Simulation summary

pyrochlore gadolinium digermanate by HSE => calculated bandgap 4.70 eV
NpS2Br2 [C2/m] by r2SCAN+rVV10 => enthalpy of formation -1.39 eV per atom
Ge1 In1 Sn2 Te4 [No. 10] by r2SCAN+rVV10 => Re ε$_{r}$ at 633 nm wavelength -13, imaginary part of the dielectric function at 633 nm 48
Nb3Pt4Ga2 [C2/m] by r²SCAN => Nb 4d PDOS per atom integrated over occupied states 4.2, Nb 4d-band center vs. E$_{F}$ (occupied states) -2.94 eV, Pt 5d PDOS per atom integrated over occupied states 8.9, Pt 5d-band center vs. E$_{F}$ (occupied states) -4.22 eV, Ga 4s PDOS per atom integrated over occupied states 1.1, Ga 4s-band center vs. E$_{F}$ (occupied states) -8.04 eV
Ca1 F12 K4 Zn3 [No. 229] by r²SCAN => volume 14.2 Å3/atom
Cd2 Cl7 Na3 [No. 36] by r2SCAN+SOC => valence-band spin splitting Δ$_{v}$ 2 meV, conduction band spin-splitting energy 0.00 meV
Ag4 Au1 Zn4 [No. 139] by r²SCAN => shear modulus μ 21.6 GPa, elastic modulus 60.8 GPa, transverse contraction ratio 0.41, calculated density 10.4 g/cm^3, K 108 GPa, elastic anisotropy index Aᵁ 23
Fe3 O6 Ti1 [No. 1] by r2SCAN+U => elastic stiffness constant C$_{24}$ -3.9 GPa, elastic stiffness constant C$_{25}$ -2.9 GPa, elastic stiffness constant C$_{26}$ -6.8 GPa, elastic stiffness constant C$_{34}$ -7.5 GPa, elastic stiffness constant C$_{35}$ 10.1 GPa, elastic stiffness constant C$_{36}$ 0.5 GPa
Cu2 Mg3 Y3 Zn1 [No. 189] by r²SCAN => volume 21.8 Å3/atom
La3Bi2Se [P-3m1] by r2SCAN+rVV10 => ⟨q$_{Bader}$⟩(La) 1.55 e, ⟨q$_{Bader}$⟩(Bi) -1.58 e, ⟨q$_{Bader}$⟩(Se) -1.49 e
Ga7 In1 Mg3 [No. 63] by r²SCAN => first-neighbor distance r(Ga–Ga) 2.51 angstrom, minimum In–Ga interatomic distance 2.76 angstrom, minimum Mg–In interatomic distance 2.84 angstrom, minimum Mg–Ga interatomic distance 2.91 angstrom
Ir1 Ni2 Pt2 Rh2 [No. 12] by r²SCAN => enthalpy of formation -0.01 eV per atom
Cs1 Na2 Nb1 O4 [No. 121] by r²SCAN => ab-plane hole mass 2.6 m_e, c-axis hole effective mass 4.8 m_e
Al6 Sr1 Zn2 [No. 123] by r²SCAN => spectral reflectance R(λ) at 450 nm 77 %, spectral reflectance R(λ) at 550 nm 78 %, spectral reflectance R(λ) at 633 nm 76 %, spectral reflectance R(λ) at 650 nm 75 %
BaMg2AgGe [I4mm] by r²SCAN => enthalpy of formation -0.41 eV per atom
Fe3Co [R-3m] by r²SCAN => Re ε$_{r}$ at 633 nm wavelength -0.75, imaginary part of the dielectric function at 633 nm 19